Within r2SCAN-D4//ωB97X-D3(BJ), the dissociative (e,2e) ionization of gas-phase HfO(OH) to OH⁺ and neutral HfO (remark: not checked against measurements) is found to have a thermochemical threshold at 0 K of 18.14 eV.
the gas-phase ion-pair formation e⁻ + SnCl2(PMe3) → SnCl(PMe3)⁺ + Cl⁻ + e⁻ was studied in r2SCAN-D4//ωB97X-D3(BJ) (remark: not checked against measurements), where its thermochemical threshold at 0 K equals 6.42 eV.
the gas-phase dissociative electron attachment e⁻ + YMe3 → YMe2 + CH3⁻ was studied in B2GP-PLYP-D3(BJ)//ωB97X-D3(BJ) (remark: not checked against measurements), where its thermochemical threshold at 0 K equals 2.75 eV.
Within CCSD(T)//ωB97X-D3(BJ), the gas-phase dissociative electron attachment e⁻ + 4-MeC6H4NH2 → C7H8N⁻ (SMILES Cc1ccc([NH])cc1) + H (parent molecule: 4-methylaniline) (remark: not checked against measurements) is found to have a thermochemical threshold at 0 K of 2.32 eV.
Within r2SCAN-D4//ωB97X-D3(BJ), dissociative electron attachment to gas-phase Mg(SH)$_{2}$ producing Mg(SH)⁻ and SH (remark: not checked against measurements) is found to have a thermochemical threshold at 0 K of 2.19 eV.
Within r2SCAN-D4//ωB97X-D3(BJ), dissociative electron ionisation of isolated Rh(PH$_{3}$) (products: Rh, PH$_{3}$⁺, 2 e⁻) (remark: not checked against measurements; a ground state's spin is unsure; an atom's spin-orbit lowering may be too small) is found to have a thermochemical threshold at 0 K of 11.57 eV.
Within CCSD(T)//ωB97X-D3(BJ), the gas-phase dissociative ionization e⁻ + GaH2(NEt2) → GaH2⁺ + NEt2 + 2 e⁻ (remark: not checked against measurements) is found to have a thermochemical threshold at 0 K of 10.54 eV.
Within ωB97M-V//ωB97X-D3(BJ), ion-pair production in the gas phase (e + ZnClI → ZnI⁺ + Cl⁻ + e) (remark: not checked against measurements) is found to have a thermochemical threshold at 0 K of 9.03 eV.